First-principles data

| compound | space group | case | method | cell volume per atom [A^3/atom] |
|---|---|---|---|---|
| Hf6NiGa2 | P-62m, #189 | -1% uniaxial strain along [0001] | PET-OMat-S (machine-learned potential) | 19.3 |
| SnCl2F | I4/mmm | at 4 GPa | hybrid DFT (HSE06) | 27.4 |